{"compound": "α-V2O5", "space_group": "Pmmn", "method": "r²SCAN+rVV10", "energy of formation [eV/atom]": -2.49, "measured": "formation enthalpy = -370.6 kcal/mol (298.15 K)"}
{"compound": "TiNi2Te2", "space_group": "Pnma", "method": "DFT (r2SCAN)", "energy of formation [eV/atom]": -0.48}